DFT results

Task: estimate the PBEsol result for Pb substituting for Sn in Na3Sn (I4/mmm) (1 in 8).
Answer: length of lattice vector a 4.804 Å, c 9.543 Å, avg. dopant–NN distance (12 neighbors) 3.415 Å and relative change in volume per atom 0.492 %

Task: estimate the HSE06 result for a nanosheet of Al$_{2}$SeS (remark: doubtful).
Answer: ionization potential 5.82 eV

Q: What does PBE+D3 give for a nanosheet of In$_{2}$SeS (R3m) (3 layers thick)?
A: The calculated minimum direct energy gap is 0.946 eV.

Q: What does PBEsol give for the (100) Mn$_{2}$Fe$_{2}$Co surface (C2/m) (slab thickness = 17.2 Å)?
A: The mean distance to the closest neighbouring atom is 2.381 Å, the extent of the slab's atomic coordinates along the surface normal is 16.02 Å and the minimum atomic pair distance r$_{min}$ is 2.368 Å.

Q: What does PBEsol give for Zr$_{Ti}$ (site 2 of 2) in Ti$_{4}$Si$_{3}$Ge (Fmmm) (site fraction 1/16)?
A: The substitutional energy is 0.12 eV.

Task: estimate the PBEsol result for CdAlGaS$_{4}$ (C2).
Answer: hole effective mass (harmonic mean over directions) 0.483 m_e and enthalpy of mixing ΔH$_{mix}$ from the I$\bar{4}$ end members CdGa$_{2}$S$_{4}$ and CdAl$_{2}$S$_{4}$ 0.574 meV/atom

Task: estimate the r2SCAN+rVV10 result for the (11-20) surface of ZrWN2 (P-6m2) (5.5 Å film).
Answer: work function Φ 3.16 eV

Q: What does PBEsol give for the (11$\bar{2}$0) alpha-sodium cobalt oxide surface (slab thickness = 4.3 Å)?
A: The work function Φ is 3.46 eV.

Q: What does PBEsol give for NaLiTa$_{2}$O$_{6}$ (R3)?
A: The Θ$_{D}$ (elastic) is 496.4 K.

Task: estimate the LDA result for a nanosheet of ZrSnS$_{4}$ (P2/m) (number of layers: 1).
Answer: ionization potential 6.68 eV

Task: estimate the r2SCAN result for P substituting for Se in a sheet of NbSSe (14.3% P).
Answer: avg. dopant–NN distance (3 neighbors) 2.452 Å

Q: What does optB86b-vdW give for a (11$\bar{2}$0) slab of niobium diboride (approx. thickness 9 Å, Hf instead of the outermost Nb)?
A: The calculated energy gap is 0.00 eV.

Task: estimate the PBE result for Sb substituting for Ge (site 2 of 2) in Pt2Ge (P31m) (1 in 9).
Answer: density of electronic states g(E) within roughly 0.4 eV on either side of the Fermi level 0.195 states/eV per atom

Q: What does PET-MAD-S 1.6 (machine-learned potential) give for HgZn$_{4}$S$_{5}$ (R3m)?
A: The G$_{VRH}$ is 27.83 GPa, the modulus of elasticity (Hill average) is 73.70 GPa, the elastic tensor component C$_{11}$ is 106.3 GPa, the elastic tensor component C$_{12}$ is 53.03 GPa, the elastic tensor component C$_{13}$ is 44.10 GPa and the elastic tensor component C$_{33}$ is 136.0 GPa.

Task: estimate the RPBE result for the (100) SnSi$_{3}$ surface (Pmma) (H-terminated 4.0 Å slab).
Answer: ionization potential 5.00 eV

Task: estimate the PBE+D3(BJ) result for a sheet of ZrSnS2Se2 (Pm) (2 layers).
Answer: mean distance to the closest neighbouring atom 2.590 Å, out-of-plane distance between the outermost atoms 9.201 Å and average layer-to-layer distance 5.971 Å